crystal, space group, system, method, remark, substitutional energy [eV]
CaCo2GeSi, "I4mm, tetragonal", "As substitutional on Si (AsSi), sublattice concentration 1/5", DFT-LDA, doubtful: it includes the strain energy of another functional's geometry, -0.14